Computed values

| formula | space group | theory | remark | energy of mixing from SiO2 and GeO2 in the P6422 structure [meV/atom] |
|---|---|---|---|---|
| Si₂GeO₆ | C222 | DFT (r2SCAN) | doubtful: it includes the strain energy of another functional's geometry | 3.504 |